Calculated properties

BaPbF6 (barium hexafluoroplumbate) (space group R-3) was studied in PET-MAD-S 1.6 (machine-learned potential) (remark: without LO-TO splitting), where its maximum zone-center phonon frequency (no LO-TO splitting) equals 515 1/cm. Within GGA-PBEsol, GaAl5N6 (space group P3m1) (remark: without LO-TO splitting) is found to have a maximum zone-center phonon frequency (no LO-TO splitting) of 850 1/cm. Within EAM (force field), TiMo2Pt (space group P42/mmc) (remark: without LO-TO splitting) is found to have a maximum zone-center phonon frequency (no LO-TO splitting) of 464 1/cm. Within GGA-PBEsol, Ti2GaO (space group R3m) (remark: without LO-TO splitting) is found to have a maximum zone-center phonon frequency (no LO-TO splitting) of 521 1/cm. KBrF2 (space group P63/mmc) was studied in PET-MAD-S 1.6 (machine-learned potential) (remark: without LO-TO splitting), where its maximum zone-center phonon frequency (no LO-TO splitting) equals 490 1/cm. LaAgCdAs2 (space group P3m1) was studied in PET-OMAD-S (machine-learned potential) (remark: without LO-TO splitting), where its maximum zone-center phonon frequency (no LO-TO splitting) equals 178 1/cm. Ta4C (space group I41/amd) was studied in PET-OMAD-S (machine-learned potential) (remark: without LO-TO splitting), where its maximum zone-center phonon frequency (no LO-TO splitting) equals 653 1/cm. Cd3ZnTe3S (space group Pmm2) (+2% axial strain along [001] at fixed cross-section) was studied in HSE (remark: without LO-TO splitting), where its maximum zone-center phonon frequency (no LO-TO splitting) equals 247 1/cm. Within PET-OMat-S (machine-learned potential), MgPt3Ag2 (space group P-3m1) (remark: without LO-TO splitting) is found to have a maximum zone-center phonon frequency (no LO-TO splitting) of 259 1/cm. Within PET-OMat-S (machine-learned potential), BaFe2PAs (space group I4mm) (+1.5% axial strain along [100] at fixed cross-section) (remark: without LO-TO splitting) is found to have a maximum zone-center phonon frequency (no LO-TO splitting) of 395 1/cm. Within SevenNet-l3i5 (machine-learned potential), CsTaO3 (cesium tantalate) (space group Cmmm) (remark: without LO-TO splitting) is found to have a maximum zone-center phonon frequency (no LO-TO splitting) of 651 1/cm. Within GGA-PBEsol, RbScSnBr6 (space group P312) (remark: without LO-TO splitting) is found to have a maximum zone-center phonon frequency (no LO-TO splitting) of 238 1/cm.